According to rev-vdW-DF2, NHNH adsorbed on F-precovered Ir(111) with 13.6 F atoms per nm² (supercell area of 1.03 nm²) has a d_min(N–Ir), adsorbate N to surface Ir of 1.99 Å, a d(N–H) in the adsorbate of 1.03 Å and an intra-adsorbate N–N bond length of 1.27 Å.